Simulation summary

| formula | space group | case | method | remark | result | experiment |
|---|---|---|---|---|---|---|
| TaNbMoP$_{3}$ | Amm2 | uniaxially strained by +1% along [100] | DFT-r2SCAN | - | N(E) within ~0.4 eV of E$_{F}$ 0.349 states/eV per atom; strain-induced change in total energy 1.576 meV/atom; uniaxial stress (tension positive) 3.184 GPa | - |
| Cr$_{2}$WAlN$_{4}$ | P3m1 | - | DFT-r2SCAN | doubtful | N(E) within ~0.4 eV of E$_{F}$ 0.588 states/eV per atom | - |
| Ru2IrAg | Pmm2 | - | DFT-PBEsol | - | N(E) within ~0.4 eV of E$_{F}$ 1.133 states/eV per atom | - |
| ReBiO$_{4}$ | Cmcm | uniaxially strained by -3% along [001] | DFT-PBE | - | N(E) within ~0.4 eV of E$_{F}$ 0.226 states/eV per atom | - |
| Ti4CoNi3Si4 | Pm | - | DFT-PBEsol | - | N(E) within ~0.4 eV of E$_{F}$ 0.638 states/eV per atom | - |
| Al$_{3}$B$_{5}$As$_{8}$ | Pm | at p = 3 GPa | DFT (LDA) | - | N(E) within ~0.4 eV of E$_{F}$ 0.228 states/eV per atom | - |
| TiNbSi$_{4}$ | Pmma | biaxially strained by -4.5% in the (001) plane | revPBE | - | N(E) within ~0.4 eV of E$_{F}$ 0.361 states/eV per atom | - |
| TaGe$_{2}$Sb | P3m1 | - | optB88-vdW | - | N(E) within ~0.4 eV of E$_{F}$ 0.515 states/eV per atom | - |
| MoRuN2 | C2/c | - | DFT-PBE | doubtful: the cells may differ in a second way, such as a distortion that only some of them made, so their differences needn't come from the stated change | N(E) within ~0.4 eV of E$_{F}$ 0.680 states/eV per atom; energy relative to the Cmc21 ordering 18.22 meV/atom | - |
| W$_{3}$MoB$_{8}$ | P3m1 | uniaxially strained by +1.6% along [0001] | DFT-PBE | - | N(E) within ~0.4 eV of E$_{F}$ 0.302 states/eV per atom; strain-induced change in total energy 4.249 meV/atom; uniaxial stress (tension positive) 9.089 GPa | - |
| TeSO$_{6}$ | I4/mmm | at p = 7.5 GPa | DFT-PBE | doubtful | N(E) within ~0.4 eV of E$_{F}$ 0.316 states/eV per atom | - |
| RuFe2Pt | P4/mmm | - | AM05 | - | N(E) within ~0.4 eV of E$_{F}$ 1.090 states/eV per atom; maximum local spin moment 2.532 μ_B | - |
| MnFe$_{6}$Co | I4/mmm | - | r²SCAN+rVV10 | - | N(E) within ~0.4 eV of E$_{F}$ 0.724 states/eV per atom; spin polarization around the Fermi energy -45.10 %; maximum local spin moment 3.070 μ_B | - |
| TaSnS$_{4}$ | P-3m1 | - | r²SCAN+D3(BJ) | doubtful | N(E) within ~0.4 eV of E$_{F}$ 0.353 states/eV per atom | - |
| L12 Fe$_{3}$Ga | Pm-3m | ferromagnetic (111) sheets with alternating magnetization | DFT-PBE | - | N(E) within ~0.4 eV of E$_{F}$ 1.123 states/eV per atom; maximum local spin moment 1.822 μ_B; E − E$_{FM}$ (reference started ferromagnetic) 203.9 meV per Fe atom | Fe3Ga (Fm-3m): ordered moment = 2.18 μB (for Fe, 298 K, site D) |
| Ti$_{4}$CoAl$_{7}$ | Imm2 | biaxially strained by -1.5% in the (001) plane | PBE+rVV10L | - | N(E) within ~0.4 eV of E$_{F}$ 0.601 states/eV per atom | - |
| Pt$_{8}$Bi$_{2}$Te | P4/mmm | - | DFT-PBE | - | N(E) within ~0.4 eV of E$_{F}$ 0.424 states/eV per atom | - |
| HfZrTi$_{2}$N$_{4}$ | Cmme | - | DFT-r2SCAN | - | N(E) within ~0.4 eV of E$_{F}$ 0.379 states/eV per atom; energy relative to the I-4m2 ordering -5.698 meV/atom | - |
| MnFePtNi$_{9}$ | P4mm | - | DFT-PBE | - | N(E) within ~0.4 eV of E$_{F}$ 1.133 states/eV per atom; spin polarization around the Fermi energy -41.43 %; maximum local spin moment 3.372 μ_B | - |
| Fe$_{4}$O$_{3}$F$_{5}$ | Amm2 | uniaxially strained by -2.25% along [010] | DFT-PBEsol | doubtful | N(E) within ~0.4 eV of E$_{F}$ 0.395 states/eV per atom; spin polarization around the Fermi energy -6.08 % | - |
| W$_{4}$Hf$_{3}$Si$_{5}$ | Cm | - | optB88-vdW | - | N(E) within ~0.4 eV of E$_{F}$ 0.507 states/eV per atom | - |
| NbSiC$_{2}$ | P3m1 | - | DFT-PBEsol | - | N(E) within ~0.4 eV of E$_{F}$ 0.415 states/eV per atom | - |
| ZrTa5C6 | P-3m1 | -3% biaxial strain in the (0001) plane | DFT-PBEsol | - | N(E) within ~0.4 eV of E$_{F}$ 0.300 states/eV per atom | - |
| AlB$_{7}$N$_{6}$As$_{2}$ | Pm | - | optB88-vdW | - | N(E) within ~0.4 eV of E$_{F}$ 0.128 states/eV per atom | - |